DFT results

Compound, Symmetry, Functional, Remark, Energy of mixing from ZrAuAl and HfAuAl in the P-6m2 structure [meV/atom]
HfZrAu2Al2, No. 38, LDA, doubtful: it includes the strain energy of another functional's geometry, -13.06
HfZr3Au4Al4, Imm2, MACE-MPA-0 (machine-learned potential), doubtful: the cell and its end members may not have kept one structure, -1.890